With MACE-MPA-0 (machine-learned potential), we obtain for In2O3 (Pnma, No. 62) a relative energy E_rel (reference: Ia-3 structure) of 218.9 meV/atom.